Calculations on an isolated pair of neutral Zr and Sn atoms (lowest electronic state found, spin-unrestricted) with scalar-relativistic MP2 (remark: less sure, as one determinant describes the pair poorly; unlike r2SCAN's) yield a Nα − Nβ at R = 0.45 Å of 2. Calculations on a neutral Se atom interacting with a neutral Rb atom in vacuum (for the lowest-energy unrestricted determinant found) with scalar-relativistic r2SCAN yield a Nα − Nβ at R = 0.3 Å of 1, a Nα − Nβ at R = 0.35 Å of 1, a Nα − Nβ at R = 0.4 Å of 3, a Nα − Nβ at R = 0.45 Å of 1, a Nα − Nβ at R = 0.5 Å of 1 and a Nα − Nβ at R = 0.6 Å of 3. Calculations on a neutral He atom interacting with a neutral Y atom in vacuum (for the lowest-energy unrestricted determinant found) with scalar-relativistic CCSD(T) (remark: unlike r2SCAN's) yield a Nα − Nβ at R = 0.9 Å of 1. With scalar-relativistic r2SCAN, we obtain for a neutral Tc atom interacting with a neutral Ir atom in vacuum (for the lowest-energy unrestricted determinant found) a Nα − Nβ at R = 0.9 Å of 4, a Nα − Nβ at R = 1 Å of 4, a Nα − Nβ at R = 1.1 Å of 4, a Nα − Nβ at R = 1.2 Å of 2, a Nα − Nβ at R = 1.3 Å of 2 and a Nα − Nβ at R = 1.4 Å of 2.